DFT results

Within HSE06, with r²SCAN's spin-orbit correction, Na2CdGe2S6 in Cc (wavelength: 355, thickness: 2000, diameter: 80, bias: 5, gap: HSE06, bands: semilocal, hole mobility: 2) (remark: with an input set by hand) is found to have a calculated bandgap of the photodiode absorber of 3.45 eV.
Within HSE06, with r²SCAN's spin-orbit correction, ordered Sc0.5Ga0.5N in Pna21 is found to have a calculated bandgap of the photodiode absorber of 4.55 eV.